Computed values

Formula & Space group & Method & Magnetic moment [μB per atom] \\
\hline
Co$_8$Ga & I4/mmm & SOGGA & 1.29 \\
FeIr$_3$Ga$_2$ & P4/mmm & DFT (r2SCAN) & 0.73 \\